Q: What does r²SCAN+rVV10 give for a cubic lanthanum hafnate (110)/fcc aluminum(110) stack (remark: this method missed its lab check)?
A: The static permittivity of the film's bulk crystal along the normal is 24.9 and the electronic permittivity of the film's bulk crystal along the normal is 4.33.

Task: estimate the r²SCAN+rVV10 result for a cubic zirconia(110) (distorted by relaxation)/rutile iridium oxide (100) stack (remark: this method missed its lab check).
Answer: static permittivity of the film's bulk crystal along the normal 37.8 and electronic permittivity of the film's bulk crystal along the normal 5.33

Task: estimate the r²SCAN+rVV10 result for a cubic carbon(111)/fcc aluminum(111) stack (remark: this method missed its lab check).
Answer: static permittivity of the film's bulk crystal along the normal 5.79 and electronic permittivity of the film's bulk crystal along the normal 5.79

Q: What does r²SCAN+rVV10 give for a ferroelectric orthorhombic hafnium oxide (110)/cubic iron(110) stack (remark: this method missed its lab check)?
A: The static permittivity of the film's bulk crystal along the normal is 20.6 and the electronic permittivity of the film's bulk crystal along the normal is 4.78.

Q: What does r²SCAN+rVV10 give for a monoclinic tantalum pentoxide (100)/fcc rhodium(111) stack (remark: this method missed its lab check)?
A: The static permittivity of the film's bulk crystal along the normal is 28.0 and the electronic permittivity of the film's bulk crystal along the normal is 5.12.

Task: estimate the r²SCAN+rVV10 result for a cubic lanthanum aluminate (110) (distorted by relaxation)/cubic iridium(110) stack (remark: this method missed its lab check).
Answer: static permittivity of the film's bulk crystal along the normal 29.5 and electronic permittivity of the film's bulk crystal along the normal 4.48

Q: What does r²SCAN+rVV10 give for a monoclinic yttrium orthosilicate (11-1)/fcc rhodium(111) stack (remark: this method missed its lab check)?
A: The static permittivity of the film's bulk crystal along the normal is 11.3 and the electronic permittivity of the film's bulk crystal along the normal is 3.33.

Q: What does r²SCAN+rVV10 give for a tetragonal hafnium oxide (100) (distorted by relaxation)/tetragonal titanium aluminide (101) stack (remark: this method missed its lab check)?
A: The static permittivity of the film's bulk crystal along the normal is 89.9 and the electronic permittivity of the film's bulk crystal along the normal is 4.92.

Task: estimate the r²SCAN+rVV10 result for a trigonal silica(10-10)/hexagonal ruthenium(0001) stack (remark: this method missed its lab check).
Answer: static permittivity of the film's bulk crystal along the normal 4.51 and electronic permittivity of the film's bulk crystal along the normal 2.43

Q: What does r²SCAN+rVV10 give for a perovskite lanthanum lutetium oxide (100)/fcc silver(110) stack (remark: this method missed its lab check)?
A: The static permittivity of the film's bulk crystal along the normal is 25.0 and the electronic permittivity of the film's bulk crystal along the normal is 4.44.

Task: estimate the r²SCAN+rVV10 result for Fm-3m BaF2(111) on Fm-3m TaC(100) (remark: this method missed its lab check).
Answer: static permittivity of the film's bulk crystal along the normal 7.33 and electronic permittivity of the film's bulk crystal along the normal 2.30

Q: What does r²SCAN+rVV10 give for a cubic hafnium oxide (111) (distorted by relaxation)/cubic tantalum nitride (100) stack (remark: this method missed its lab check)?
A: The static permittivity of the film's bulk crystal along the normal is 31.9 and the electronic permittivity of the film's bulk crystal along the normal is 4.93.

Task: estimate the r²SCAN+rVV10 result for a ferroelectric orthorhombic zirconia(100)/tetragonal tungsten disilicide (001) stack (remark: this method missed its lab check).
Answer: static permittivity of the film's bulk crystal along the normal 21.5 and electronic permittivity of the film's bulk crystal along the normal 4.96

Task: estimate the r²SCAN+rVV10 result for a cubic zinc gallate (100)/β-Mo2N(001) stack (remark: this method missed its lab check).
Answer: static permittivity of the film's bulk crystal along the normal 10.5 and electronic permittivity of the film's bulk crystal along the normal 3.87

Q: What does r²SCAN+rVV10 give for Pnma YAlO3(110) on P63/mmc Co(10-11) (remark: this method missed its lab check)?
A: The static permittivity of the film's bulk crystal along the normal is 16.0 and the electronic permittivity of the film's bulk crystal along the normal is 3.86.

Task: estimate the r²SCAN+rVV10 result for a zircon-type hafnium silicate (101)/fcc nickel(111) stack (remark: this method missed its lab check).
Answer: static permittivity of the film's bulk crystal along the normal 11.4 and electronic permittivity of the film's bulk crystal along the normal 3.77

Task: estimate the r²SCAN+rVV10 result for a cubic barium fluoride (111)/graphene stack (remark: this method missed its lab check).
Answer: static permittivity of the film's bulk crystal along the normal 7.33 and electronic permittivity of the film's bulk crystal along the normal 2.30

Q: What does r²SCAN+rVV10 give for Fm-3m ZrO2(111) on monolayer MoS2 (remark: this method missed its lab check)?
A: The static permittivity of the film's bulk crystal along the normal is 37.8 and the electronic permittivity of the film's bulk crystal along the normal is 5.33.

Q: What does r²SCAN+rVV10 give for a zircon-type hafnium silicate (101)/fcc rhodium(100) stack (remark: this method missed its lab check)?
A: The static permittivity of the film's bulk crystal along the normal is 11.4 and the electronic permittivity of the film's bulk crystal along the normal is 3.77.

Task: estimate the r²SCAN+rVV10 result for a monoclinic tantalum pentoxide (100)/fcc palladium(111) stack (remark: this method missed its lab check).
Answer: static permittivity of the film's bulk crystal along the normal 28.0 and electronic permittivity of the film's bulk crystal along the normal 5.12

Q: What does r²SCAN+rVV10 give for a tetragonal lanthanum oxybromide (001)/fcc copper(100) stack (remark: this method missed its lab check)?
A: The static permittivity of the film's bulk crystal along the normal is 11.1 and the electronic permittivity of the film's bulk crystal along the normal is 4.27.

Task: estimate the r²SCAN+rVV10 result for a rhombohedral alumina(0001)/bcc niobium(111) stack (remark: this method missed its lab check).
Answer: static permittivity of the film's bulk crystal along the normal 11.2 and electronic permittivity of the film's bulk crystal along the normal 3.08

Q: What does r²SCAN+rVV10 give for a cubic hafnium oxide (111)/molybdenum disulfide monolayer stack (remark: this method missed its lab check)?
A: The static permittivity of the film's bulk crystal along the normal is 31.9 and the electronic permittivity of the film's bulk crystal along the normal is 4.93.

Q: What does r²SCAN+rVV10 give for P-3m1 Ca(OH)2(0001) on Fm-3m Ir(111) (remark: this method missed its lab check)?
A: The static permittivity of the film's bulk crystal along the normal is 4.34 and the electronic permittivity of the film's bulk crystal along the normal is 2.49.